DFT results

r2SCAN+D3(BJ) run on C2H6Cd (P21/c, No. 14), at 4 GPa finished: longest H–X distance (X = first-shell neighbor) = 1.090 angstrom, relative volume variation = -18.52 %
r2SCAN+D3(BJ) run on C16H20S2 (P-1, No. 2), at 4 GPa finished: longest H–X distance (X = first-shell neighbor) = 1.090 angstrom, relative volume variation = -16.40 %
HSE06+D3 run on C30H12O4 (P-1, No. 2), at 8 GPa finished: longest H–X distance (X = first-shell neighbor) = 1.079 angstrom, relative volume variation = -21.93 %
HSE06+D3 run on C26H16O2 (P21/c, No. 14), at 1 GPa finished: longest H–X distance (X = first-shell neighbor) = 1.084 angstrom, relative volume variation = -7.412 %
r2SCAN+D3(BJ) run on C28H18N2O2 (P21/c), at 3 GPa finished: longest H–X distance (X = first-shell neighbor) = 1.081 angstrom, relative volume variation = -12.63 %
HSE06+D3 run on C6H10O6 (C2, No. 5), at 6 GPa finished: longest H–X distance (X = first-shell neighbor) = 1.096 angstrom, relative volume variation = -17.22 %
r2SCAN+D3(BJ) run on C6H5I2N (P212121, No. 19), +1% biaxial strain in the (010) plane finished: longest H–X distance (X = first-shell neighbor) = 1.084 angstrom
HSE06+D3 run on C8H8Br4 (P21/c, No. 14), +1.5% biaxial strain in the (001) plane finished: longest H–X distance (X = first-shell neighbor) = 1.097 angstrom, out-of-plane strain normal to (001) = -0.834 %